{"formula": "F8Rb2Sn", "sg": "C2/m, no. 12", "xc": "DFT (r2SCAN)", "splitting of the top two valence bands [eV]": 0.00}
{"formula": "Li2NbS4Ta", "sg": "P-6m2, no. 187", "xc": "DFT (r2SCAN)", "splitting of the top two valence bands [eV]": 0.70}
{"formula": "BaP2Si", "sg": "C2/c, no. 15", "xc": "r²SCAN+rVV10", "splitting of the top two valence bands [eV]": 0.00}
{"formula": "AuClCs4I2", "sg": "P2/m, no. 10", "xc": "r²SCAN+rVV10", "splitting of the top two valence bands [eV]": 0.39}